[r²SCAN with semicore states] underdense amorphous InGaZnO4 of density 4.75 g/cm³, O atom (bonded to 1 In, 1 Ga and 1 Zn at 1.81 to 2.03 Å), defect-free, quenched sample 1 (remark: such values missed their lab check; a learned potential made the glass): ¹⁷O quadrupole coupling constant (C_Q) = 3.70 MHz
[HSE06-D3//r²SCAN+rVV10] H2 adsorbed on Si(111), with one H on each top Si atom, coverage 0.87 per nm², intact (remark: not checked against measurements): binding energy to the surface (negative if bound) = -0.04 eV
[r²SCAN-D4//ωB97X-D3(BJ)] gaseous SnCl(NMe2)2, name: chlorobis(dimethylamido)tin (remark: not checked against measurements; a ground state's spin is unsure): first adiabatic ionization energy = 7.21 eV
[r2SCAN meta-GGA] ruthenium metal in P63/mmc, no. 194, free-standing [0001] NW (diameter 1.22 nm), 37 atoms per repeat (remark: magnetic here, unlike the bulk, perhaps spuriously): average relaxation-induced bond strain with respect to the ideal as-cut geometry = -1.3 %, maximum internuclear distance across the wire = 10.7 Å
[r²SCAN+rVV10] SiH2Cl2 on the bare In2O3(111) surface, bixbyite structure, coverage 0.56 per nm², intact (remark: at best metastable, as a reacted form is lower in r2SCAN+rVV10): distortion energy of the surface on adsorption = 0.35 eV, E(adsorbate in adsorbed geometry) − E(relaxed free adsorbate) = 1.39 eV, ΔE_int of the deformed adsorbate and slab = -2.73 eV, non-local dispersion part of the adsorption energy = -0.30 eV, ΔZPE of adsorption = 0.01 eV, ω_max of the adsorbate (harmonic) = 2232 cm^-1
[ωB97X-D3(BJ)] transition state of the gas-phase ligand exchange WH2Cp2 + AlH3 → WH3Cp + AlH2Cp, singlet path, step 1 of 2: Al–C distance (bond formed in the reaction) = 2.08 Å, Mayer bond order (MBO) of the Al–C bond created during the reaction = 0.64
[dielectric-dependent range-separated hybrid r²SCAN] Te_Se point defect in suspended monolayer GaSe: stable defect charge q (E_F = midgap) = 0.00 e, only stable charge state = 0.00 e
[ωB97M-V//ωB97X-D3(BJ)] breakup of the free negative ion GaFI⁻ into GaI⁻ and F fragments (remark: not checked against measurements): ΔE of dissociation at 0 K = 5.86 eV
[RPBE + transition-state theory with a kT/h prefactor] a Ge dangling bond (backed by two Ge and one O) near the interface of GeO2 on Ge(001), 0.9 Å into the Ge from interface 1, total charge 0, reaction: Ge-H → H in one of that atom's back bonds (remark: one path at one site in one model; not checked against measurements): base-10 logarithm of the zero-point-corrected forward rate in s⁻¹ at 125 °C = -0.3, base-10 logarithm of the zero-point-corrected forward rate in s⁻¹ at 400 °C = 5.3, log10(k_rev/s⁻¹) with zero-point energy correction at 125 °C = 6.5, log10(k_rev/s⁻¹) with zero-point energy correction at 400 °C = 9.3
[LC-ωPBE-D3(BJ)/SMD//B3LYP-D4] the aqueous cleavage of the Ge-Ge bond of GeH(GeH3)(OH)-GeH3 (a cluster model of germanium) by HF, 3 further explicit waters, etchant at 1 mol/L, direct path with no adduct (remark: this method missed its lab check): reactant-complex free energy at 25 °C, referenced to the free reactants = 16.8 kJ/mol, free-energy barrier from the separated reactants for Ge–F bond formation and Ge–Ge bond cleavage with 2 hydrogen transfers at 25 °C = 148.9 kJ/mol, relative Gibbs energy of the post-reaction complex (25 °C, separated reactants as zero) = 7.0 kJ/mol
[HSE06 hybrid DFT] oxygen vacancy near the a-SiO2/a-InGaZnO4 interface (model 2), 4.4 Å into the amorphous SiO2 from interface 2, at a site bonded to 2 Si (remark: one site in one model; a metastable level; this method missed its lab check; includes rebonding): 1D configuration coordinate offset ΔQ, charge states +1/0 = 14.7 amu^½ Å
[r²SCAN+rVV10] monoclinic (P21/c) ZrO2 with Al on 3.12% of the cation sites, Ga on 3.12% of the cation sites and compensating vacancies on 1.56% of the O sites, stress-free, one quasi-random Zr30AlGaO63 cell: volumetric mass density = 5.716 g cm⁻³, effective polar phonon frequency ω_eff = 348 cm^-1
[rev-vdW-DF2] SiH2F on the Si-terminated (111) surface of CoSi2 (remark: this method missed its lab check): E_f [HF(g)/SiH4(g)/H2(g) reference] = -1.99 eV
[LDA on r²SCAN+rVV10 geometries] freestanding (001)-oriented HfO2 thin film 6 cation layers thick, cut from the ferroelectric orthorhombic Pca2_1 phase, polar axis c, with 2 H2O taken up on each face and 1 × (H⁺ taken off on the positive face and H⁺ added on the negative face) per 26 Å² cell (remark: not checked against measurements): surface energy γ (mean of both faces, relative to the crystal and free H2O at 0 K) = -0.63 J/m², excess energy over the bulk monoclinic (P21/c) polymorph and free H2O molecules at 0 K = -122.0 meV per cation, parent bulk phase energy with the monoclinic (P21/c) bulk set to zero = 48.6 meV per cation
[transition-state theory on rev-vdW-DF2//r²SCAN+rVV10] methylated a-SiO2 slab modeling SiOCH, bearing 2.8 Si-CH3 groups and 1.4 OH groups per nm², reaction O-H* + Mo(PhEt)2 → O-Mo(PhEt)(PhEt·H)* (Mo(PhEt)2 = bis(ethylbenzene)molybdenum), 1.45 nm² cell, gas at 10 Pa (remark: this method missed its lab check on sticking probabilities; a lower path may exist; one patch of a glass that a learned potential made; the saddle may be that of another motion; the slab may have a lower form): activation energy of the reaction from the adsorbed state, from the local Arrhenius slope at 250 °C = 1.37 eV, log10 of the surface reaction rate constant relative to the adsorbed state, k in s⁻¹, T = 250 °C = -0.3, log10(k_−1/s⁻¹) for the reverse step at 250 °C = 4.0, log₁₀ of the forward reaction rate per surface site (s⁻¹) at 250 °C, back reaction ignored = -8.0
[RPBE + transition-state theory with r²SCAN vibrations] vanadium trialuminide in I4/mmm, no. 139, complex of one V atom on an Al site and one Al vacancy, D022 structure (remark: the same calculation in r2SCAN missed its lab check on diffusion in compounds; uses lower magnetic states in which it wasn't relaxed): lg D of the migrating defect in the [001] direction (c axis), D in cm² s⁻¹, 300 °C = -12.7
[r²SCAN+rVV10] amorphous SiO_x network with stoichiometry x = 1.75 (represented by Si40O70), reaction Si-O + H2O → Si-OH + H-O of one molecule with one Si-O bond, at one 1.64 Å bond picked for a low transition state and for a low product, with the attacked Si bonded to 3 O and 1 Si, and the leaving O to 2 Si at an angle of 139° to the bond (remark: barely checked against measurements; the glass is a bond-switching model; probably about 0.2 eV too low, to judge by coupled cluster on molecules): energy of the transition state with respect to the separated reactants (free molecule and glass) = 0.40 eV, transition-state energy above the molecule's lowest state beside the bond = 0.83 eV
[harmonic transition-state theory on RPBE//rev-vdW-DF2] elementary step CH3CH(CH3)NCCHNC(CH3)CH3* → CH3CH(CH3)NCCHN* + CH3CCH3* on CoSi(100) with mixed Co/Si termination: log10 of the forward rate constant in s⁻¹ at 200 °C = 5.6, log10 of the forward rate constant in s⁻¹ at 300 °C = 7.1, log10 of the forward rate constant in s⁻¹ at 400 °C = 8.2, log10 of the reverse rate constant in s⁻¹ at 300 °C, per site at unit coverages = 6.9, log10 of the fraction of gas-phase collisions with the surface that lead to reaction at 300 °C = -4.6
[scalar-relativistic LDA] magnesium–iridium neutral-atom pair in isolation, lowest electronic state found, head-on collision, by centre-of-mass energy (remark: not checked against measurements): classical turning point at 300 eV = 0.775 Å, classical turning point at 1000 eV = 0.548 Å, classical turning point at 3000 eV = 0.3796 Å
[r²SCAN+rVV10] bare (110) face of molybdenum, full inhibitor layer of acetone (bound by acetone → C3H5O* + ½ H2), 1.54 nm² cell, 4.6 molecules per nm²: maximum opening diameter after the weakest-bound molecule is lost = 2.8 Å, vdW surface coverage fraction = 0.95, maximum pinhole diameter = 1.4 Å, average layer height above the surface, taken at the molecules' uppermost atoms = 4.2 Å
[LDA + Landauer transport] Co solute at the Cu Σ5(210)[001] STGB (fcc), substituting for Cu, 7.0 solute atoms per nm² (remark: the same calculation in r2SCAN missed its lab check on pure metals' clean boundaries; the solute hardly binds there; the solute's site lies off the boundary plane; the functionals differ widely on the added resistance; what a magnetic solute adds depends strongly on the functional): specific resistance, ↑ spin channel only = 0.433 fΩ m², spin-down areal resistance = 2.45 fΩ m²
[ωB97M-V/SMD//B3LYP-D4 with no outer waters] the aqueous conversion of [Hf(SO4)(H2O)7]²⁺ (square antiprismatic, singlet, ligand bound by 1 sulfuryl O) to [Hf(HSO4)(OH)(H2O)6]²⁺ (square antiprismatic, singlet, ligand bound by 1 sulfuryl O, protonated at sulfuryl O), balanced by liquid water; ligand, in any protonation state: sulfate (remark: not checked against measurements): ΔG⦵ at 25 °C = 12.1 kJ/mol
[DD-r²SCAN] β-gallia in C2/m, no. 12, Te_O defect, on the O site with 3 Ga neighbours at a mean 1.91 Å, net spin 0 μB at charge +4 and 1 μB at charge +3 (remark: the same atoms are lower as another defect; a lower electronic state was found; one charge is never the lowest (negative U); one vibration describes it poorly; an unsure charge correction; from an extrapolated curve; such values missed their lab check): Huang-Rhys parameter for charge state +3, from the relaxed geometry of charge state +4 = 60
[DFT (PBEsol)] structure with 7 atomic layers of bcc molybdenum (110) sandwiched between fcc copper (111) leads, listed from the bottom up, matched at 10:8:10 surface cells, strained by up to 1.1%, each crystal's close-packed rows turned from the last one's by 6° then 6°, the two leads aligned (remark: the same calculation in r2SCAN missed its lab check; an idealized interface): W_ad of the Mo/upper Cu interface = 3.83 J/m²